Simulation summary

Within transition-state theory on r2SCAN+rVV10, the reaction Ga-O-H* + TiCl4 → Ga-O-TiCl3* + HCl (next cycle's ligand exchange; following O-H* + GaMe3 → O-GaMe2* + CH4 and then O-GaMe2* + H2O → O-GaMe(OH)* + CH4 and then O-GaMe(OH)* + H2O → O-Ga(OH)2* + CH4; the grafted Ga is bonded to one O and one OH of the surface) on α-cristobalite SiO$_2$(101) at a hydroxyl coverage of 4.9 nm⁻² (one OH per silanol Si) (lateral cell size 1.63 nm²) (remark: this method missed its lab check on barriers; the starting surface has a lower form) is found to have a decadic logarithm of the rate of passage over the barrier (s⁻¹ per empty site) starting from gas at 1 Torr and 400 °C of 4.2, a log10 of the first-order rate constant in s⁻¹ for barrier crossing from the adsorbed state at 100 °C of 5.0, a log10 of the first-order rate constant in s⁻¹ for barrier crossing from the adsorbed state at 200 °C of 6.8, a log10 of the first-order rate constant in s⁻¹ for barrier crossing from the adsorbed state at 300 °C of 8.0 and a log10 of the first-order rate constant in s⁻¹ for barrier crossing from the adsorbed state at 400 °C of 8.8.